Calculated properties

Compound  Space group  System  Theory  QTAIM atomic charge q(Bi) [e]  μ(Bi) [μ_B]  Trace of the relaxation volume tensor [Å³]  Closest Bi-N contact [Å]  Closest Bi-Ta contact [Å]
Ta4N5  I4/m  Bi on N's site, the lowest of the inequivalent sites  DFT (r2SCAN)  0.35  0  15.0  2.40  2.75